zinc-blende Ge0.5Si0.5, Nb_{Si} defect | HSE06 | displacement of the Nb atom from the lattice site (charge 0) 0.19 Å